First-principles data

crystal & symmetry & method & remark & magnetic moment [μB per atom] \\
\hline
sodium cobalt oxide (Na$_{4}$CoO$_{4}$) & No. 114 & GGA-PBE & - & 0.00 \\
germanium arsenide (GeAs) & C2/m, No. 12 & r²SCAN & - & 0.00 \\
Cr$_{4}$InAgS$_{8}$ & F$\bar{4}$3m, No. 216 & r²SCAN & - & 0.86 \\
TaTe2Br6 & P-1 & r2SCAN+rVV10 & - & 0.00 \\
Bi$_{3}$Rh$_{8}$Mg$_{3}$Y$_{2}$ & Pm$\bar{3}$m, No. 221 & r²SCAN & - & 0.11 \\
LuCsI$_{2}$Cl$_{2}$ & C2/c, No. 15 & r2SCAN+rVV10 & - & 0.00 \\
trilithium heptaphosphide (Li$_{3}$P$_{7}$) & R3c, No. 161 & r²SCAN & - & 0.00 \\
α-iron(III) fluoride & - & r2SCANh & - & 0.00 \\
RbAlSe2 & I-42d & r2SCAN+rVV10 & - & 0.00 \\
CsLaSn & Pnma & r²SCAN & - & 0.00 \\
VRbS$_{2}$ & C2/c, No. 15 & r2SCAN+rVV10 & - & 0.00 \\
MgCd3 & R-3m & r²SCAN & - & 0.00 \\
GdKTe$_{4}$ & P4/nbm, No. 125 & r²SCAN & - & 0.00 \\
TaAgS$_{3}$ & Cmcm, No. 63 & r2SCANh & - & 0.00 \\
AgBaP & P6$_{3}$/mmc, No. 194 & r²SCAN & - & 0.00 \\
Cr$_{2}$MnO$_{8}$ & P$\bar{3}$, No. 147 & r2SCAN+rVV10 & the magnetic order is undecided & 0.27 \\
Al$_{3}$Hf$_{5}$ & P6$_{3}$/mcm, No. 193 & r²SCAN & the magnetic order is undecided & 0.06 \\
TiMnO$_{4}$ & I4$_{1}$md, No. 109 & PBE+U & - & 0.50 \\
cadmium titanate (CdTiO$_{3}$) & Pmc2$_{1}$, No. 26 & r²SCAN & - & 0.00 \\
Fe$_{4}$Cr$_{2}$Ge & R$\bar{3}$m, No. 166 & r²SCAN & - & 0.00 \\
Sr3I4 & P63/mmc & r2SCAN+rVV10 & - & 0.00 \\
YCo3Ni2 & P6/mmm & GGA-PBE & - & 0.82 \\
Co$_{4}$Zr$_{4}$Si$_{7}$ & I4/mmm, No. 139 & r²SCAN & - & 0.00 \\
Ti2W4Ni3B6 & Immm & r²SCAN & - & 0.00 \\